Simulation summary

When tetragonal Zr4RhGe (I422) is calculated with r2SCAN meta-GGA, the shear modulus G is 35.8 GPa, the Young modulus is 98.5 GPa, the Poisson coefficient is 0.37, the crystallographic density D_x is 7.55 g/cm³, the bulk modulus −V(∂P/∂V) is 130 GPa and the elastic anisotropy (universal index) is 0.64.